crystal; symmetry; case; method; remark; energy of the pair relative to the two isolated defects [eV]
Rb4Ag2As2SeS7; P1; far pair; r²SCAN; -; -0.011
LiHg11Se6Te6; P1; far configuration; GGA-PBEsol; doubtful: the reference from which the result counts may be unsound; 0.429
Sc5CNCl7; Cm; pair arrangement: intermediate; PET-MAD-S 1.6 (machine-learned potential); -; 0.369
Ir4NbSn7; Immm; closely spaced impurity pair; GGA-PBEsol; doubtful; 0.183